Calculated properties

crystal; symmetry; system; functional; electron work function [eV]
Bi8Te9; R-3m; (0001) surface, ending in Te over Bi, Te, Bi, Te and Bi; r2SCAN+rVV10; 4.60